{"formula": "rhombohedral ordered AlAs₀.₆Sb₀.₄", "sg": "R3m, rhombohedral", "xc": "PET-MAD-S 1.6 (machine-learned potential)", "second-order elastic constant C44 [GPa]": 30.64, "Poisson's ratio (Voigt–Reuss–Hill average)": 0.262, "theoretical Vickers hardness (Hv, empirical model) [GPa]": 5.072, "longitudinal acoustic velocity (polycrystalline average) [km s⁻¹]": 5.150, "polycrystalline shear wave velocity [km s⁻¹]": 2.924, "elastic-constant Debye temperature TD [K]": 328.8}
{"formula": "(110)-oriented tetragonal MgMo₄Ir₅ surface", "sg": "P4/mmm, tetragonal", "case": "3.9 Å thick layer", "xc": "HSE06", "remark": "doubtful: it includes the strain energy of another functional's geometry", "surface energy per unit area [J/m2]": 3.05}
{"formula": "cubic CaMgAl₄", "sg": "F4̄3m, cubic", "case": "neutral Al-on-Mg antisite, cell size N_atoms = 48", "xc": "SOGGA", "remark": "doubtful", "DOS within ~0.4 eV of EF [states/eV per atom]": 0.554}
{"formula": "V12AuSi3", "sg": "Pmmm", "case": "Ta substituting for V (site 4 of 5), 1 in 24", "xc": "r²SCAN", "DOS within ~0.4 eV of EF [states/eV per atom]": 1.113}
{"formula": "hexagonal Mg₁₄NbBi", "sg": "P6̄m2, hexagonal", "case": "neutral Mg-site vacancy (next to 12 Mg), cell size N_atoms = 48", "xc": "r²SCAN", "DOS within ~0.4 eV of EF [states/eV per atom]": 0.453}
{"formula": "monoclinic SrSnGeO₅", "sg": "C2/c, monoclinic", "case": "Pb substituting for Sn, 1 out of 4", "xc": "PET-OMat-S (machine-learned potential)", "substitutional energy [eV]": 2.53}
{"formula": "Cd4ZnS4Se", "sg": "Imm2", "xc": "PET-OMat-S (machine-learned potential)", "volume [Å³ per atom]": 25.6}
{"formula": "tetragonal Mg₂AgInTe₄", "sg": "I4̄2m, tetragonal", "case": "Ga substituting for In, 1 out of 4", "xc": "HSE06", "calculated width of the largest electronic gap close to EF [eV]": 2.028, "calculated energy separation between the highest filled and lowest empty states [eV]": 2.028}